Formula	Space group	System	Method	Mean distance from B to 3 C neighbours (for the defect's B) [Å]	Net spin moment [μB]
carbon (C)	Fd3̄m, No. 227	(Al(C) + B(C)) complex, charge state -1, C_3v symmetry	r2SCAN	1.530	1